| Formula | Symmetry | Case | Theory | Remark | Surface energy per unit area [J m⁻²] |
|---|---|---|---|---|---|
| LaRuSn | C2/m, no. 12 | (001)-oriented surface, film thickness 14.9 Å | PET-OMAD-S (machine-learned potential) | - | 0.73 |
| Ca₃Ir₄Sn₄ | I4̄3m, no. 217 | (100)-oriented surface, film thickness 8.0 Å | HSEsol | doubtful: it includes the strain energy of another functional's geometry | 1.54 |
| Fe₂Ni₃Cu | P4/mmm, no. 123 | (110)-oriented surface, film thickness 10.5 Å | EAM (force field) | - | 1.70 |
| Be2HgZnS4 | Cm | (010) surface, 9.2 Å film | r2SCAN+D4 | doubtful: it includes the strain energy of another functional's geometry | 0.41 |